compound, space group, system, theory, result
MgZn3Se4, P-43m, "Al on Mg's site, in the growth that favours it most", r²SCAN with HSE06 band edges, formation energy with Fermi level in mid gap -0.52 eV
CdAlSbTe, R3m, "Si on Al's site, in the growth that favours it most", r²SCAN+rVV10 with HSE06 band edges, formation energy with Fermi level in mid gap 1.05 eV
Cu2SiSeS2, Imm2, Cu vacancy, DD-RSH-CAM, transition level above valence band (0/-1) 0.06 eV; transition level below conduction band (0/-1) 1.60 eV
K3BAs2, C2/c, "(110) surface, ending in As over K, from the bulk band edges", HSE06, electron affinity 1.81 eV